## Ca3AlAs3 in Pnma
r2SCAN results
modulus of elasticity in shear: 32.8 GPa
Young modulus: 80.9 GPa
transverse contraction ratio: 0.23
theoretical density: 3.59 g cm⁻³
K: 49.5 GPa
universal anisotropy: 0.13